DFT results

Calculations on CH2CHCC* → CHCHCC* + H* on Mo(321) with optB88-vdW//rev-vdW-DF2 (remark: the same calculation in rev-vdW-DF2 missed its lab check) yield a forward activation barrier from the adsorbed reactant of 0.60 eV. Calculations on CH2CC(ads) → CHCC(ads) + H(ads) on NiAl(110) with mixed Al/Ni termination with harmonic transition-state theory on RPBE//rev-vdW-DF2 yield a log10 of the rate constant of the forward reaction in s⁻¹ at 200 °C of -0.1, a log10 of the rate constant of the forward reaction in s⁻¹ at 300 °C of 2.2, a log10 of the rate constant of the forward reaction in s⁻¹ at 400 °C of 3.9 and a 300 °C reverse rate constant per site at unit coverages, log10(k/s⁻¹) of 5.8. With r2SCAN+rVV10, we obtain for the reaction NMe2* → NMe* + CH3* (ligand's decomposition on a metal; following HNMe2 → NMe2* + H) on clean Ru(0001) (1.01 nm² cell) a ΔZPE‡ of -0.08 eV and a zero-point correction to ΔE_rxn of -0.10 eV. With r2SCAN on r2SCAN+rVV10 geometries, we obtain for reacted SiH2(NMe2)2 (split into C4H12N2Si (on Al and Ru) and 2 × H (on Ru)) on pristine RuAl(110) (coverage 1.00 per nm²) (remark: other products may be lower) a work function with the adsorbate present of 3.82 eV.